Calculations on Ni8Si2As [C2/m] with DFT-r2SCAN yield a width of hyperbolic range of 0.00 eV and a mean interband ε2 from 800 to 2500 nm of 37.